DFT results

r2SCAN+rVV10 gives AgSb6Te10 [#166] a lightness in the CIE L*a*b* color space of 85, an a* of 1, a CIE b* of -4 and a C* (CIELAB color) of 4.
r2SCAN predicts that YPdPtSn [#216] has a lightness in the CIE L*a*b* color space of 81, an a* of 0.00, a CIE b* of 39 and a C* (CIELAB color) of 39.
r2SCAN gives SmIrIn2 [Cmcm] a lightness in the CIE L*a*b* color space of 77, an a* of 2, a CIE b* of -1 and a C* (CIELAB color) of 2.
r2SCAN gives CaNi2RuGa4 [R-3m] a lightness in the CIE L*a*b* color space of 78, an a* of 2, a CIE b* of 8 and a C* (CIELAB color) of 8.